Calculated properties

PET-OMat-S (machine-learned potential) gives ordered Cs$_{0.5}$K$_{0.5}$Cr$_2$As$_2$ (C2/m) (at 4 GPa) a volume of 19.6 Å^3/atom.
DFT (r2SCAN) predicts that the molybdenum niobium nitride Mo$_2$NbN$_3$ (P$\bar{6}$) has a volume of 11.0 Å^3/atom.